DFT results

formula, space group, functional, result
LAMOX, "P1, No. 1", r2SCAN, electron mass (at 9° from c) 2.6 m_e; electron mass (at 9° from a) 7.0 m_e
C20H24N2O6, P-1, r2SCAN+rVV10, electron mass (at 26° from [1−10]) 1.5 m_e; electron mass (at 14° from [01−1]) 6.8 m_e; electron mass (at 14° from [110]) 12 m_e
potassium sodium tin fluoride (KNaSn2F6), "R3, No. 146", r2SCAN, electron mass (in the ab plane) 0.75 m_e; electron mass (along c) 0.79 m_e
CeMo2SbO9, "C2/c, No. 15", r2SCAN+U, electron mass (at 7° from the normal to the ab plane) 3.3 m_e; electron mass (at 7° from a) 3.5 m_e; electron mass (along b) 7.0 m_e
Ca3MgFe2(CO3)6, P-1, r2SCAN+U, electron mass (at 3° from a) 4.1 m_e; electron mass (at 3° from the normal to the ac plane) 4.3 m_e
C8H7CuO2S, "Pc, No. 7", r2SCAN+rVV10, electron mass (at 3° from the normal to the ab plane) 0.54 m_e; electron mass (at 3° from a) 1.4 m_e
C7H5NO3S, "P2_1/c, No. 14", r2SCAN+rVV10, electron mass (along a) 5.4 m_e; electron mass (along b) 26 m_e
C2H9N9O, P-1, r2SCAN+rVV10, electron mass (along a) 3.3 m_e; electron mass (at 19° from the normal to the ab plane) 34 m_e